Simulation summary

RPBE predicts that monoclinic GeZrO<sub>4</sub> (space group Pc, No. 7) (remark: doubtful) has a hole effective mass m<sub>h</sub>* harmonically averaged over directions of 3.488 m0. HSE03 gives orthorhombic KTiOSe (space group Pmm2, No. 25) a largest local magnetic moment (spin contribution) of 0.873 μ_B. RPBE predicts that Sn2Si3Ge5 (space group R3m) (-1.5% uniaxial strain along [1-100]) has an electronic density of states near the Fermi level (within about 0.2 eV) of 0.050 states/eV per atom. PBEsol+D3 gives trigonal ordered ZnSe<sub>0.5</sub>Te<sub>0.5</sub> (space group P3m1, No. 156) a hole effective mass m<sub>h</sub>* harmonically averaged over directions of 0.224 m0, a G<sub>VRH</sub> of 21.40 GPa, a Young's modulus (Voigt–Reuss–Hill average) of 57.15 GPa, a C<sub>11</sub> of 87.17 GPa and a C<sub>12</sub> of 46.09 GPa.